crystal & symmetry & functional & remark & formation energy from the elements [eV per atom] \\
\hline
MoFe$_{3}$Ir$_{12}$ & P4/mmm, tetragonal & HSE06 & not the ground state; doubtful & -0.23 \\